DFT results

| Crystal | Symmetry | Case | Functional | Remark | Result |
|---|---|---|---|---|---|
| the reaction Co(CH2CCH2)(CO)3* → Co(CH2CCH2)(CO)2* + CO* on Co(0001) | - | - | optB88-vdW//rev-vdW-DF2 | this method puts whole depositions too far uphill | energy of reaction with all species adsorbed separately -0.14 eV |
| Si | Fd-3m | Al on Si's site at the coherent twin boundary on (111), charge -1 | r²SCAN (VASP) | - | QTAIM charge of Al in the site adjacent to the fault plane 1.9 e; minimum Al–Si separation for the site nearest the fault plane 2.415 Å; off-site shift Δr(Al) at the site closest to the fault 0.01 Å; Q_Bader(Al), far from the fault 1.9 e; shortest Al–Si bond length far from the fault 2.412 Å; Al off-site displacement (far from the fault plane) 0.00 Å |
| gas-phase reaction ZrBr4 → ZrBr3 + Br | - | - | r²SCAN-D4//PBE0-D3(BJ) | not checked against measurements | bond dissociation enthalpy at 298 K 413.0 kJ mol⁻¹ |
| m-phase ZrO2 (P21/c) with a titanium content of 6.25% of all cations | - | in-plane cell vectors of the polar phase's (111) plane scaled by +2% biaxial strain, own orientation of lowest energy, one special quasi-random Zr30Ti2O64 cell | r²SCAN+rVV10 | - | Ti effective coordination number 6.0; average bond length l_av of Ti 2.025 Å; Zr effective coordination number 6.7; average bond length l_av of Zr 2.138 Å; O effective coordination number 3.4; average bond length l_av of O 2.127 Å |
| rutile GeO2 | P42/mnm | Ga on Ge's site, in its lowest form at each charge | DD-r²SCAN | the supercell may bias an open shell's anisotropy; not checked against measurements | minimum principal component of the elastic dipole tensor for q = 0 (positive = expansive) 4.1 eV; second-largest principal component of the elastic dipole tensor for charge state 0 (positive if the defect expands the lattice) 8.1 eV; largest principal value of the elastic dipole tensor in charge state 0 (positive for lattice expansion) 9.4 eV |
| Cu2O(100) with 5.6×10¹⁴ cm⁻² bridging OH (copper native oxide model) | - | reaction O-H* + Si(nPr)(OMe)3 → O-Si(nPr)(OMe)2* + MeOH (Si(nPr)(OMe)3 = trimethoxy(propyl)silane), 1.43 nm² surface unit cell | rev-vdW-DF2//r²SCAN+rVV10 | r2SCAN+rVV10 missed its lab check on barriers | activation energy E_a referenced to the adsorbed state 1.05 eV; transition-state energy relative to the separated reactants 0.13 eV |
| Mg/O co-substituted wurtzite Al0.75Sc0.25N (2.08% of cation sites Mg, 2.08% of anion sites O) | - | 0 GPa, one Al35Sc12MgN47O quasirandom supercell, spatially uniform +P to −P switching through P6_3/mmc | r²SCAN | not checked against measurements | activation barrier for ferroelectric switching 129.2 meV per formula unit; E_reversed − E_initial (dopants fixed in place) 11.0 meV per formula unit |
| the reaction AlH2Br* → AlH2* + Br* on Al-terminated Al3Ti(110) | - | - | r²SCAN+rVV10//rev-vdW-DF2 | the same calculation in rev-vdW-DF2 missed its lab check; the top lies below the separated reactants or products | activation barrier relative to the adsorbed reactant 0.28 eV; transition-state energy referenced to the vapor-phase reactant -1.92 eV |
| nitrided 4H-SiC/SiO2 stack with (0001) and (000-1) interfaces | - | interstitial H (charge -1; 5.3 Å into the amorphous SiO2 from the interface at the Si face (0001) of 4H-SiC; nearest its centre are H at 0.0 Å, Si at 1.5 Å and O at 2.5 Å) in a stack | PBEsol on HSE06 geometries | atoms' shifts narrowly missed their lab check; one small model of the interface; atoms move off their sites | defect-induced Si 2p core-level binding energy shift (initial-state approximation, single atom at 4.0 Å from the defect centre, lower-valued of 2 groups there) -1.05 eV; defect-induced Si 2p core-level binding energy shift (initial-state approximation, single atom at 4.0 Å from the defect centre, higher-valued of 2 groups there) -0.89 eV; defect-induced O 1s BE shift in the initial-state approximation (one atom, 4.0 Å from the defect center) -0.83 eV |
| graphene-supported Mn_4 cluster | - | lowest total energy among the structures sampled, no cluster-surface reaction | rev-vdW-DF2 | the same calculation in r2SCAN+rVV10 missed its lab check | −E_form per atom of the adsorbed cluster, relative to isolated adatoms (positive = stable) 1.28 eV; energy to remove one atom from the cluster as an isolated adatom 1.98 eV; E_b = (E_slab + n E_atom − E_cluster/slab)/n 1.48 eV; fragmentation energy, N → 2 + 2 atoms, both fragments adsorbed 2.56 eV |
| amorphous form of InGaZnO4 | - | Zn atom (bonded to 4 O; 3.04 Å from the defect) at interstitial H (charge -1; as H on metal; nearest metals Zn at 1.6 Å, Zn at 1.7 Å, Zn at 3.0 Å, Ga at 3.1 Å and Zn at 3.2 Å) | r²SCAN | such values missed their lab check; a learned potential made the glass; usually not the lowest form at this charge | nuclear quadrupole coupling constant C_Q of ⁶⁷Zn 32.1 MHz; EFG tensor asymmetry 0.26 |
| dehydrated amorphous SiO2 with strained, exposed Si sites and 1.4 free OH/nm² | - | N atom (bonded to C and N) of intact adsorbed 1,2,4-triazole, coverage = 0.69/nm2 | PBEsol ΔSCF on r²SCAN+rVV10 geometries | its lab check passed, but had no case like this; one small patch, and a learned potential made the glass; the surface is metastable, as it has a lower form; less sure, as electrons probably drifted into a level that the hole pulls down | N 1s XPS peak position on a binding-energy scale zeroed at the adsorbate-free surface's vacuum level and calibrated with one measured line 407.29 eV |
| wurtzite ZnO with 16.7% Ca on the cation sublattice | - | fully relaxed, single Zn40Ca8O48 SQS | HSE | not checked against measurements | square of the thickness-mode electromechanical coupling factor k_t 13.1 % |
| amorphous In-Ga-Zn-O (In:Ga:Zn = 1:2:1) | - | O atom (neighbours Zn at 1.97 Å (which has 4 O), In at 2.15 Å (4 O), In at 2.23 Å (6 O), Ga at 2.28 Å (5 O); 2.28 Å from the defect) at an O vacancy (charge +1; the missing O was bonded to 1 In and 2 Zn; nearest metals Zn at 1.8 Å, In at 1.8 Å, Zn at 1.9 Å, Ga at 3.5 Å and Ga at 3.7 Å) | LAK on r²SCAN geometries | not checked against measurements; a learned potential made the glass; this form is never the stable one in HSE06 | isotropic component of the ¹⁷O hyperfine tensor -89.0 MHz; ¹⁷O hyperfine tensor eigenvalue closest to zero -74.0 MHz; oxygen-17 principal hyperfine parameter A of intermediate magnitude -75.0 MHz; largest-magnitude principal value of the ¹⁷O hyperfine tensor -120 MHz |
| antiperovskite InSc3C | Pm-3m | geometry optimized at the r²SCAN level | r²SCAN + SOC + Boltzmann transport with a constant relaxation time | the same calculation in r2SCAN missed its lab check on Hall coefficients for a constant mean free path; its Fermi surface is small, so slight doping could change this greatly | 295 K ordinary Hall coeff. (low field, − for electrons, + for holes) -177 ×10⁻¹⁰ m³/C |
| pristine monoclinic HfO2(-111) | - | surface O atom (bonded to Hf, and to Hf of the adsorbate; 0.4 Å above the adsorbate-free surface's top heavy atom) beside the adsorbed product of the step HfCl3* → HfCl2* + Cl* (earlier: HfCl4 dissociates at its bond to Cl), coverage = 0.76/nm2 | r²SCAN+rVV10 | the product may have lower forms | r(O-Hf) 1.99 Å; length of the O-Hf bond to the adsorbed species 1.91 Å |